Calculated properties

- gaseous SeMe(NCO), name: (isocyanato)(methyl)selenium: binary-encounter-Bethe (BEB) theory on G0W0 levels//ωB97X-D3(BJ) (remark: not checked against measurements) electron-impact TICS at 10 eV 0.246 Å², electron-impact TICS at 12 eV 0.722 Å², electron-impact TICS at 15 eV 1.82 Å², electron-impact TICS at 20 eV 4.29 Å², electron-impact TICS at 30 eV 7.99 Å², electron-impact TICS at 50 eV 11.1 Å²
- uncoated rutile-phase SnO$_{2}$(110), ordered monolayer of the phosphonic acid C11H23O3P (R-PO(OH)2 → RPO3H* + H*, R = undec-10-enyl, H* on a surface anion), molecular coverage 4.66 nm⁻², 2 per periodic cell: rev-vdW-DF2 (remark: not checked against measurements; sensitive to the slab's thickness; not every molecule is bonded to the surface; protons moved, so the layer isn't quite the equation's product) reaction energy per molecule relative to the uncoated surface and gas-phase molecules (negative = favorable) -3.32 eV, grafting energy per unit area from the vapour onto the ungrafted surface (negative = favourable) -15.5 eV/nm²
- amorphous oxide with a metal composition of In:Ga:Zn = 1:2:1, Ga atom (neighbours O at 1.83, 1.88 and 1.94 Å; nearest metal Zn at 2.96 Å; 1.9 Å from the defect) with the most spin in its sphere at an O vacancy (charge +1; the missing O was bonded to 3 Ga; nearest metals Ga at 1.8 Å, Ga at 1.9 Å, Ga at 2.2 Å, Zn at 2.8 Å and Ga at 3.5 Å): LAK on r2SCAN geometries (remark: a learned potential made the glass; this form is never the stable one in HSE06) N$_{s}$↑ − N$_{s}$↓ in the atom's PAW sphere 0.139 electrons, atomic p spin population (PAW sphere) 0.125 electrons, atomic d spin population ρ$_{d}$ within the PAW radius 0.005 electrons
- C (Fd-3m), Zn on C's site, neutral, 2 unpaired electrons, 1e20 defects/cm³: HSE06 (partly with r2SCAN force constants) + T-matrix and Boltzmann transport (remark: the same calculation in r2SCAN missed its lab check; leaves out scattering by the defect's spin or reorientation; rough, as its spin state depends on the k-points) κ$_{lat}$ at 300 K with the defects modeled as pure mass disorder 694 W/m·K, lattice thermal conductivity κ$_{L}$ at 300 K including only the force-constant perturbation of the defect 379 W/m·K
- HfSiO$_{4}$ (hafnium silicate) (I4$_{1}$/amd), As in an interstitial position (As$_{\mathrm{i}}$), dopant-favourable growth limit, μ_As − μ_As(elemental) = 0 eV: r2SCAN with HSE06 band edges (remark: a lower state may be missing; not checked against measurements) formation energy in the +2 charge state with the Fermi level at the valence band maximum 1.66 eV, formation energy in the +1 charge state with the Fermi level at the valence band maximum 4.79 eV, formation energy in the 0 charge state with the Fermi level at the valence band maximum 8.90 eV, formation energy in the -1 charge state with the Fermi level at the valence band maximum 13.00 eV, formation energy in the -2 charge state with the Fermi level at the valence band maximum 18.38 eV, formation energy in the -3 charge state with the Fermi level at the valence band maximum 23.14 eV
- amorphous phase of Na$_{2}$Si$_{2}$O$_{5}$, one triplet O2 molecule, at one cell's bottleneck, in a ring of 1 Na, 5 Si and 6 O atoms, centred 1.99 Å from the nearest atom of the undisturbed glass, closest contact O to Na 2.40 Å: transition-state theory on r2SCAN+rVV10 (remark: not checked against measurements; a learned potential made the glass; bonds of the glass change; the search can miss sites where the gas takes an electron or reacts; uncertain by an order of magnitude or more; a real film may be far more permeable) cell-specific log10 permeability (mol/(m s Pa), dilute gas, T = 25 °C) -36.6, cell-specific log10 permeability (mol/(m s Pa), dilute gas, T = 200 °C) -28.8, cell-specific log10 permeability (mol/(m s Pa), dilute gas, T = 400 °C) -24.8
- amorphous indium zinc oxide with an atomic In:Zn ratio of 2:1, O atom (neighbours Zn at 1.97 Å (which has 4 O), Zn at 1.98 Å (4 O), In at 2.06 Å (4 O), In at 2.35 Å (6 O)), defect-free, melt-quenched sample 5: r²SCAN (remark: not checked against measurements; a learned potential made the glass) O 1s BE shift (initial state only) vs. mean O BE of the defect-free film 0.16 eV
- 4H-silicon carbide, B-Mg pair (B$_{\mathrm{C}}$–Mg$_{\mathrm{Si}}$), on the quasi-cubic site of C and the quasi-cubic site of Si, net spin 1 μB at charge -2 and 0 μB at charge -3: DD-r2SCAN (remark: the pair isn't bound at some charges) configuration coordinate displacement ΔQ for the -2/-3 transition 0.72 amu^½ Å, ΔR$_{max}$ between charge states -2 and -3 0.06 Å
- α-quartz SiO2 (P3221), As on Si's site next to S on O's site, charge 0, spin 1/2, about C1 symmetry, nucleus: O with 1 Si at 1.63 Å and 1 As at 1.79 Å, 4.02 Å from the atom with the most spin: HSE06 isotropic hyperfine interaction with the oxygen-17 nucleus -96.3 MHz, electron–nuclear dipolar coupling constant T for ¹⁷O (A∥ = A$_{iso}$ + 2T) -31.6 MHz, ¹⁷O quadrupolar coupling constant C$_{Q}$ -6.29 MHz, η 0.66, Voronoi atomic spin population ρ 0.179 electrons, N$_{s}$↑ − N$_{s}$↓ in the atom's PAW sphere 0.012 electrons
- reaction MoH2Cp2(g) + 16 N2H4(g) → Mo(s) + 10 HCN(g) + 22 NH3(g): ωB97M-V with measured sublimation enthalpies (remark: this method missed its lab check) heat of reaction at 298 K (ΔH) -14.29 eV
- the reaction Al(CH3)2Cl* → Al(CH3)Cl* + CH3* on Al/Rh-terminated RhAl(110) precovered with 3.0 PF3 per nm², 1.01 nm² cell: RPBE//rev-vdW-DF2 (remark: the reactant is unbound in this method, so this means little) activation energy (E$_{a}$) relative to the adsorbed reactant state 0.08 eV
- COOH adsorbed on Rh(111) precovered with 1.9 (MeCp) per nm², 1.57 nm² cell: rev-vdW-DF2 shortest O–Rh bond length between adsorbate and surface 2.22 Å, shortest C–Rh bond length between adsorbate and surface 1.96 Å, d$_{max}$(O-C) within the adsorbate 1.35 Å, O–H bond length in the adsorbate 0.98 Å
- zinc-blende AlAs (F-43m), Al on As's site, net spin 2 μB at charge 0 and 1 μB at charge -1: HSE06 (remark: such barriers missed their lab check, and real ones can be far lower) activation barrier for capture of an electron at charge 0, Marcus model 0.34 eV, Marcus barrier for valence-band hole capture by the -1 charge state 0.61 eV
- hydroxylated α-Al$_{2}$O$_{3}$(0001) surface bearing 15.3 bridging OH per nm², reaction O-H* + Ge2H6 → O-GeH3* + GeH4 (first ligand exchange; GeH3 = germyl), 1.37 nm² supercell: r2SCAN+rVV10 product bond length r(Ge–O) for the newly formed bond 1.76 Å
- amorphous oxide with a metal composition of In:Ga:Zn = 4:1:1, In atom (with a share of the trapped electrons; neighbours O at 2.15, 2.18, 2.24, 2.27 and 2.30 Å; nearest metal In at 2.86 Å; 3.89 Å from the defect) at interstitial H (charge -1; as a hydroxyl; nearest metals Zn at 2.4 Å, In at 2.6 Å, In at 2.7 Å, In at 3.0 Å and In at 3.3 Å): r²SCAN (remark: not checked against measurements; a learned potential made the glass; metals trap two of the electrons, and in HSE06 such forms are almost never as stable as charge +1; includes a lasting rearrangement of the glass; without the cell's charged background, about 0.2 eV higher per unit of positive charge; with the core hole its sign may differ) In 1s BE shift (initial state only) vs. mean In BE of the defect-free film 0.13 eV, initial-state ΔBE(In 1s) vs. the same atom without the defect 0.65 eV
- bare tetragonal SrTiO3(001), TiO2-ended, ordered monolayer of the carboxylic acid C9H18O2 (R-COOH → RCOO* + H*, R = octyl, H* on a surface anion), molecular coverage 3.3 nm⁻², 1 per periodic cell: optB88-vdW on rev-vdW-DF2 geometries (remark: not checked against measurements) reaction energy per molecule relative to the uncoated surface and gas-phase molecules (negative = favorable) -3.13 eV
- amorphous indium zinc oxide with an atomic In:Zn ratio of 1:5, Zn atom (bonded to 4 O; 3.37 Å from the defect) at an O vacancy with one H 2.7 Å away (charge -1; as H on metal; the missing O was bonded to 4 Zn; the metals nearest to the vacant site are Zn at 1.6 Å, Zn at 1.7 Å, Zn at 1.7 Å, Zn at 2.8 Å and Zn at 3.1 Å): r²SCAN (remark: such values missed their lab check; a learned potential made the glass; metals trap two of the electrons, and in HSE06 such forms are almost never as stable as charge +1) electric quadrupole interaction constant C_Q(⁶⁷Zn) -17.6 MHz, quadrupole asymmetry parameter η 0.46
- pristine Ru(0001), band of the symmetric Ru-C stretch of CH2 bonded to C and three Ru (mixed with the skeletal bend at Ru bonded to C and 9 Ru; 2 modes per cell) at the reacting site after the step ZnEt* → Zn* + Et* (earlier: ZnEt2 dissociates at its bond to Et), cell area 1.0 nm²: r2SCAN+rVV10 (remark: the product may have lower forms) mean length of the bonds involved in the stretch 2.209 Å, interatomic force constant along the bond axis, from the Cartesian Hessian 3.1 eV/Å², participation of the named motion in the band 56 %
- a shorted capacitor of tetragonal (P4mm) KNbO3 (001) between Au(001) electrodes, 16 cation planes thick, ending in NbO2 below and KO above, fcc Au strained to fit the film, abrupt single-domain model, polarized toward the top interface, reached by spontaneous reversal from the opposite polarity: TASK on r2SCAN+rVV10 geometries (remark: not checked against measurements; sensitive to the k-mesh; a band edge is near the Fermi level in r2SCAN+rVV10, so carriers may spill into the film) out-of-plane electric field in the film (negative when opposite to the polarization) 4.7 MV/cm
- amorphous gallium zinc oxide with an atomic Ga:Zn ratio of 1:5, Ga atom (with a share of the trapped electrons; neighbours O at 1.85, 1.86 and 1.95 Å; nearest metal Zn at 2.45 Å; 1.65 Å from the defect) at an O vacancy (charge 0; the missing O was bonded to 1 Ga and 2 Zn; nearest metals Zn at 1.6 Å, Zn at 1.6 Å, Ga at 1.6 Å, Zn at 3.2 Å and Zn at 3.4 Å): LAK on r2SCAN geometries (remark: such values missed their lab check; a learned potential made the glass) C_Q(⁷¹Ga) 18.5 MHz, quadrupole asymmetry parameter η 0.55
- H diffusion along the coincidence interface of Cu(111) with Ta-terminated trigonal Ta2N(0001), matched at 13:9 surface cells, rotated by 13.9°, Ta2N strained by -1.2% and -1.2%: RPBE (remark: the same calculation in r2SCAN missed its lab check; an idealized interface) total activation energy for diffusion along [-101] 0.49 eV, total activation energy for diffusion along [1-21] 0.49 eV, minimum activation energy over directions, referenced to bulk diffusion 0.18 eV, effective boundary activation energy with segregation, Q$_{gb}$ + E$_{seg}$, minus the bulk activation energy (lowest-Q direction) -0.37 eV
- vapor-phase conversion of Co(CO)$_{3}$ into CoCl$_{2}$(CO)$_{3}$ via Cl$_{2}$ oxidative addition: r2SCAN-D4//ωB97X-D3(BJ) (remark: the same calculation in ωB97M-V missed its lab check on transition metals' reaction enthalpies; the path may end in a higher isomer of the product) 298 K reaction enthalpy -261.2 kJ/mol
- ZB gallium arsenide, N-Si pair (N$_{\mathrm{As}}$–Si$_{\mathrm{Ga}}$), charge -1, Cs symmetry, local vibrational mode: the 5th highest of 5: r²SCAN (remark: may lie within the host's longitudinal optical band) harmonic frequency 289 cm⁻¹
- single-layer WS$_{2}$ nanosheet, one impact of a neutral 15 eV Ar atom, normal incidence, aimed 0.1 Å from the center of the widest gap in the top layer, impact parameters 1.73 and 1.87 Å to two top-layer S atoms, slab temperature 0 K, depth measured from the topmost host atom (negative above it): r2SCAN molecular dynamics (remark: one trajectory, not a mean) projectile depth position (t = 1.3 fs) -3.29 Å, projectile depth position (t = 8.9 fs) -2.64 Å, projectile depth position (t = 16.7 fs) -1.99 Å, projectile depth position (t = 25 fs) -1.35 Å, projectile depth position (t = 33.3 fs) -0.85 Å, projectile depth position (t = 39.1 fs) -0.62 Å
- amorphous oxide with a metal composition of In:Ga:Zn = 1:4:1, O atom (bonded to 3 Ga; 2.81 Å from the defect) at an O vacancy (charge +2; the missing O was bonded to 2 Ga and 1 Zn; nearest metals Ga at 2.3 Å, Zn at 2.4 Å, Ga at 2.6 Å, Ga at 3.5 Å and Ga at 3.6 Å): LAK on r2SCAN geometries (remark: such values missed their lab check; a learned potential made the glass) NQCC C_Q for ¹⁷O 4.55 MHz
- amorphous gallium zinc oxide with an atomic Ga:Zn ratio of 5:1, O atom (bonded to 3 Ga; 3.67 Å from the defect) at an O vacancy (charge +2; the missing O was bonded to 3 Ga; nearest metals Ga at 1.8 Å, Ga at 2.0 Å, Ga at 2.4 Å, Ga at 3.2 Å and Ga at 3.2 Å): HSE06 on r2SCAN geometries (remark: such values missed their lab check; a learned potential made the glass) NQCC C_Q for ¹⁷O 5.66 MHz
- AlN (aluminum nitride) (F-43m), under uniaxial tension along [110], all other stress components relaxed: RPBE true tensile stress at 15% strain 28.0 GPa, true tensile stress at 17.5% strain 29.7 GPa, true tensile stress at 19.3% strain 30.0 GPa, true tensile stress at 20% strain 29.9 GPa, true tensile stress at 21.2% strain 29.5 GPa
- HNMe2 adsorbed on GaN(10-10), with one OH on each top Ga and one H on each top N, non-dissociative adsorption, θ = 1.01 nm⁻²: HSE06-D3//r2SCAN+rVV10 (remark: not checked against measurements) E$_{ad}$ (negative values indicate attraction to the surface) -0.70 eV
- added Zn atom in a-Ti$_{38}$B$_{25}$N$_{37}$, atom relaxed after insertion at the largest voids, unweighted mean over sites: r²SCAN (remark: not checked against measurements; a learned potential made the glass) solution energy relative to bulk Zn 1.27 eV
- amorphous indium gallium oxide with an atomic In:Ga ratio of 1:1, O atom (of a hydroxyl; neighbours Ga at 1.98 Å (which has 5 O), In at 2.03 Å (4 O); H at 0.990 Å; 0.99 Å from the defect) at interstitial H (charge +1; as a hydroxyl; nearest metals In at 2.4 Å, Ga at 2.4 Å, Ga at 2.5 Å, In at 2.6 Å and In at 3.8 Å): r²SCAN (remark: such values missed their lab check; a learned potential made the glass) NQCC C_Q for ¹⁷O 6.59 MHz, quadrupole asymmetry parameter η 0.30
- Au on Zr's site in amorphous Ru50Zr50, mean over sites: r²SCAN (remark: not checked against measurements; a learned potential made the glass; only 1 site gave a value; sites were chosen for an easy hop of the host's atom) attractive interaction energy with a neighbouring Zr vacancy (negative if repulsive) 0.15 eV
- MoSi2 (I4/mmm), Mo on Si's site paired with one Si vacancy: PBEsol (remark: the same calculation in r2SCAN missed its lab check on diffusion in compounds; uses lower magnetic states in which it wasn't relaxed; may not be converged with the cell's size) activation energy for diffusion in the basal plane (formation + migration), stoichiometric crystal at 300 °C 6.73 eV